Relaxed structures from a DFT study of the recoil ejection of S from the surface of initially bare Ru(0001), then modified (added S: 1.3 per nm²)

They can include metastable forms, forms that only their symmetry keeps from distorting, and reference structures, such as a clean host or a free molecule. Many lattices were held, and may come from another functional. Learned potentials proposed many of the starting structures, and made any amorphous part.

A slab (60 Ru and 1 S atoms), relaxed in r2SCAN with the first 24 atoms held:
61
Lattice="9.3427 0 0 -4.6713 8.091 0 0 0 24.1" pbc="T T F"
Ru 3.114 0 2
Ru 7.786 0 2
Ru 0.779 1.349 2
Ru 5.45 1.349 2
Ru -1.557 2.697 2
Ru 3.114 2.697 2
Ru 0.779 4.045 2
Ru 5.45 4.045 2
Ru -1.557 5.394 2
Ru 3.114 5.394 2
Ru -3.893 6.742 2
Ru 0.779 6.742 2
Ru 1.557 0 4.126
Ru 6.229 0 4.126
Ru -0.779 1.349 4.126
Ru 3.893 1.349 4.126
Ru 1.557 2.697 4.126
Ru 6.229 2.697 4.126
Ru -0.779 4.045 4.126
Ru 3.893 4.045 4.126
Ru -3.114 5.394 4.126
Ru 1.557 5.394 4.126
Ru -0.779 6.742 4.126
Ru 3.893 6.742 4.126
Ru 3.108 2.689 6.245
Ru -1.559 5.39 6.249
Ru 3.11 8.081 6.245
Ru 0.771 1.339 6.264
Ru 5.448 1.345 6.257
Ru 7.778 2.69 6.258
Ru 0.773 4.038 6.264
Ru 5.447 4.036 6.257
Ru 3.11 5.383 6.264
Ru 0.776 6.737 6.263
Ru 5.446 6.734 6.264
Ru -1.56 8.086 6.262
Ru 1.561 0.002 8.41
Ru 6.22 0.009 8.418
Ru 3.905 1.346 8.418
Ru -0.78 1.355 8.416
Ru 1.555 2.7 8.409
Ru 6.229 2.699 8.365
Ru -0.78 4.039 8.413
Ru 3.899 4.048 8.416
Ru 1.557 5.399 8.41
Ru 6.224 5.39 8.413
Ru -0.775 6.749 8.408
Ru 3.896 6.742 8.409
Ru 5.384 1.235 10.547
Ru 0.775 1.375 10.476
Ru -1.436 2.696 10.536
Ru 3.068 2.684 10.453
Ru 0.77 4.021 10.471
Ru 5.389 4.15 10.536
Ru -1.535 5.432 10.451
Ru 3.139 5.404 10.475
Ru 5.432 6.722 10.471
Ru 0.759 6.761 10.475
Ru 3.126 8.045 10.453
Ru -1.531 8.083 10.475
S 6.236 2.71 12.116
